DFT results

crystal  space group  method  result
BaLaIn$_2$Sn$_2$  P-3m1, no. 164  r2SCAN  density of states at the Fermi energy including spin-orbit interaction 0.38 per eV per atom
WNiSi  Pnma, no. 62  r2SCAN  density of states at the Fermi energy including spin-orbit interaction 0.23 per eV per atom; SOC-corrected cohesive energy 5.95 eV atom⁻¹
Pt$_3$AuSb$_8$  R-3, no. 148  r2SCAN  density of states at the Fermi energy including spin-orbit interaction 0.32 per eV per atom
FeSn$_3$  Cmce, no. 64  r2SCAN  density of states at the Fermi energy including spin-orbit interaction 0.41 per eV per atom
LaPtAu$_2$  C2/c, no. 15  r2SCAN  density of states at the Fermi energy including spin-orbit interaction 0.35 per eV per atom
Pt$_5$Ge  P-1, no. 2  r2SCAN  density of states at the Fermi energy including spin-orbit interaction 0.73 per eV per atom
Sr$_3$Ca$_2$Au  Immm, no. 71  r2SCAN  density of states at the Fermi energy including spin-orbit interaction 0.82 per eV per atom
Sr$_3$BiS$_4$  I4/mmm, no. 139  r2SCAN+rVV10  density of states at the Fermi energy including spin-orbit interaction 0.10 per eV per atom
PdRhTe$_4$  P2/m, no. 10  r2SCAN+rVV10  density of states at the Fermi energy including spin-orbit interaction 0.33 per eV per atom
La$_2$PtAs$_2$  P6$_3$/mmc, no. 194  r2SCAN+rVV10  density of states at the Fermi energy including spin-orbit interaction 0.12 per eV per atom
BaIn$_2$Sn$_8$  C2/m, no. 12  r2SCAN  density of states at the Fermi energy including spin-orbit interaction 0.42 per eV per atom
BiAlAu$_{6}$Ba$_{2}$  R$\bar{3}$m, rhombohedral  r2SCAN  density of states at the Fermi energy including spin-orbit interaction 0.37 per eV per atom
Sc$_5$Ir$_4$Cu  P4/mmm, no. 123  r2SCAN  density of states at the Fermi energy including spin-orbit interaction 0.30 per eV per atom; SOC-corrected cohesive energy 5.90 eV atom⁻¹
Y$_2$PTe  R3m, no. 160  r2SCAN+rVV10  density of states at the Fermi energy including spin-orbit interaction 0.49 per eV per atom
Zr$_4$MoPt  F-43m, no. 216  r2SCAN  density of states at the Fermi energy including spin-orbit interaction 0.73 per eV per atom
PdAu$_2$Al$_6$  Immm, no. 71  r2SCAN  density of states at the Fermi energy including spin-orbit interaction 0.32 per eV per atom
Sr$_2$Au$_4$Ga$_3$Si  P-4m2, no. 115  r2SCAN  density of states at the Fermi energy including spin-orbit interaction 0.38 per eV per atom
Sr$_2$Ag$_3$Zn$_4$Sn  P-4m2, no. 115  r2SCAN  density of states at the Fermi energy including spin-orbit interaction 0.51 per eV per atom
Y$_2$C$_2$Te  C2/c, no. 15  r2SCAN  density of states at the Fermi energy including spin-orbit interaction 0.20 per eV per atom
LaNi$_2$Sn$_2$  P2$_1$/m, no. 11  r2SCAN  density of states at the Fermi energy including spin-orbit interaction 0.62 per eV per atom
CoPt5Sb  P4/mmm  r2SCAN  density of states at the Fermi energy including spin-orbit interaction 0.47 per eV per atom
Cr$_2$Pd$_3$Pt$_3$  Pmmm, no. 47  r2SCAN  density of states at the Fermi energy including spin-orbit interaction 1.17 per eV per atom
K$_2$NaCdI$_6$  P1, no. 1  r2SCAN+rVV10  density of states at the Fermi energy including spin-orbit interaction 0.06 per eV per atom
Hf3Ni2Pd2As4  Pm  r2SCAN  density of states at the Fermi energy including spin-orbit interaction 0.08 per eV per atom